First-principles data

α-Al$_2$O$_3$, Sc at the Al position, charge +1, spin 1/2, about C1 symmetry, nucleus: Al with 6 O at 1.82 to 2.01 Å, 2.01 Å from the atom with the most spin by HSE06 (remark: the isotropic part lacks core polarization) => isotropic hyperfine parameter a for ²⁷Al -8.91 MHz, axial part b of the aluminum-27 hyperfine interaction (A∥ = A$_{iso}$ + 2b) 0.71 MHz
hexagonal Co in P6$_3$/mmc, decohesion between adjacent (10$\bar{1}$1) planes, cut between atomic planes 1.56 Å apart by PBEsol => traction at a rigid opening displacement of 0.15 Å 21.5 GPa, traction at a rigid opening displacement of 0.3 Å 33.0 GPa, traction at a rigid opening displacement of 0.45 Å 37.9 GPa, traction at a rigid opening displacement of 0.56 Å 38.9 GPa, traction at a rigid opening displacement of 0.6 Å 38.7 GPa, traction at a rigid opening displacement of 0.8 Å 36.1 GPa